Simulation summary

* AlNbO8ScTa (#8): GGA-PBEsol (remark: doubtful) mh* (harmonic average over directions) 3.277 mₑ
* GaAl3BAs5 (R3m): r²SCAN mh* (harmonic average over directions) 0.180 mₑ
* Ag2MgSe4Sn (#5): HSE mh* (harmonic average over directions) 0.368 mₑ, optical transition energy (median) 5.450 eV
* Bi2N2OSTh4 (#21): OFR2 mh* (harmonic average over directions) 0.242 mₑ, mixing energy relative to Th2NBiO and Th2NBiS in the I-4m2 structure -23.95 meV atom⁻¹
* GaO4Ta (#109): r²SCAN mh* (harmonic average over directions) 1.908 mₑ
* BrClP2Sr4 (#10): r²SCAN (remark: doubtful) mh* (harmonic average over directions) 0.971 mₑ
* Ag3Fr3Sb2 (#166): r2SCAN+SOC mh* (harmonic average over directions) 0.760 mₑ
* NbO4Y (#141): TASK mh* (harmonic average over directions) 1.635 mₑ